HSE06-D3//r²SCAN+rVV10 gives SiH2(NHtBu)2 adsorbed on chlorinated monoclinic HfO2(-111), with 2.3 terminal Cl and 6.9 bridging Cl per nm² (coverage 0.76 per nm², intact) (remark: not checked against measurements) an adsorption energy (negative if bound) of -0.86 eV.